thermal ALD of TiSi2 on Si-terminated C54-TiSi2(111) from Ti(CH3)2Cp2, then SiH2I2, doses: 10 Pa for 2 s then 100 Pa for 10 s, with 5 s purges by a mean-field microkinetic model on rev-vdW-DF2 (worse than guessing on published processes) (remark: this model missed its lab check; the model has no sink for the precursor's carbon, so any that stays limits growth; saturation is unsure, as dense layers rebuild the surface; no growth of TiSi2, with solid C favoured; that may be false, as this functional puts deposition too far uphill) → net per-cycle Si growth at 200 °C 0.00 atoms/nm², net per-cycle Ti growth at 200 °C 0.00 atoms/nm², net per-cycle Si growth at 300 °C 0.00 atoms/nm², net per-cycle Ti growth at 300 °C 0.00 atoms/nm²
thermal ABC-type ALD of WSi2 (A = WBr5, B = SiCl4, C = H2) on Si-terminated tetragonal WSi2(112), doses: 10 Pa for 2 s then 100 Pa for 10 s then 100 Pa for 10 s, with 5 s purges by a mean-field microkinetic model on rev-vdW-DF2 (worse than guessing on published processes) (remark: this model missed its lab check; growth from the precursor alone may be false; some by-products' volatility is assumed; saturation is unsure, as dense layers rebuild the surface; no growth of WSi2; that may be false, as this functional puts deposition too far uphill) → net per-cycle Si growth at 100 °C 0.00 atoms/nm², net per-cycle W growth at 100 °C 0.00 atoms/nm², net per-cycle Si growth at 200 °C 0.00 atoms/nm², net per-cycle W growth at 200 °C 0.00 atoms/nm²